Calculated properties

| Formula | Space group | Method | Spontaneous magnetization [T] |
|---|---|---|---|
| orthorhombic C13H12ClCuN9S | Cmc21 | r2SCAN+rVV10 | 0.031 |